Computed values

[rev-vdW-DF2] GeHfTe4 [Cmc21, no. 36], -0.75% biaxial strain parallel to (010): elastic strain energy = 0.853 meV atom⁻¹, mean biaxial stress (tension positive) = -0.609 GPa
[rigid-ion Morse (force field)] Ba2O6TiZr [Amm2, no. 38], -2% biaxial strain parallel to (100) (remark: doubtful): elastic strain energy = 12.33 meV atom⁻¹, mean biaxial stress (tension positive) = -7.439 GPa
[DFT (PBE)] Al3GaO6 [R-3, no. 148], +1% uniaxial deformation along [11-20]: elastic strain energy = 0.910 meV atom⁻¹, uniaxial stress (tension positive) = 3.432 GPa
[DFT (PBEsol)] AgAsClIn [P3m1, no. 156], -2% biaxial strain parallel to (0001): elastic strain energy = 5.719 meV atom⁻¹, mean biaxial stress (tension positive) = -1.707 GPa